First-principles data

compound	symmetry	method	result
Ca3Al3N5	P-1	derived from HSE06, and from the study of self-trapping (r²SCAN, with the carrier's self-interaction removed), with any spin-orbit correction	calculated conduction band minimum relative to the small hole polaron level, with any spin-orbit correction to Eg 3.04 eV
W8Cu3Bi4NaO32	P-1	HSE06	atomic volume 13.4 A^3/atom
BiAsTe3	Pnma	r²SCAN+D4	crystal density 6.62 g/cm^3; energy relative to the most stable decomposition products 43 meV/atom
In3MgSc5	P63/mcm	r²SCAN	magnetization M 0.17 μB/atom